Zr<sub>5</sub>C<sub>4</sub>N (R-3m, No. 166), dilute limit of Cu doping | r²SCAN | Cu solution energy E<sub>sol</sub>: 1.65 eV | enthalpy of solution of Cu at saturation: 1.73 eV | change in crystal volume on incorporating a single copper impurity: 10.4 Å^3 | change in heat of solution ΔH<sub>sol</sub> on going from the elemental reference to saturation: 0.07 eV
UCN (C2/m), dilute Cu solute | r²SCAN | Cu solution energy E<sub>sol</sub>: 2.03 eV | enthalpy of solution of Cu at saturation: 2.03 eV | change in crystal volume on incorporating a single copper impurity: 2.9 Å^3 | change in heat of solution ΔH<sub>sol</sub> on going from the elemental reference to saturation: 0.00 eV
titanium silicide Ti<sub>5</sub>Si (R32, No. 155), dilute limit of Cu doping | r²SCAN | Cu solution energy E<sub>sol</sub>: -0.14 eV | enthalpy of solution of Cu at saturation: 0.21 eV | change in crystal volume on incorporating a single copper impurity: 0.3 Å^3 | change in heat of solution ΔH<sub>sol</sub> on going from the elemental reference to saturation: 0.35 eV
Hf2Zr2TiC3N2 (Cm), dilute Cu solute | r²SCAN | Cu solution energy E<sub>sol</sub>: 2.27 eV | enthalpy of solution of Cu at saturation: 2.27 eV | change in crystal volume on incorporating a single copper impurity: 3.2 Å^3 | change in heat of solution ΔH<sub>sol</sub> on going from the elemental reference to saturation: 0.00 eV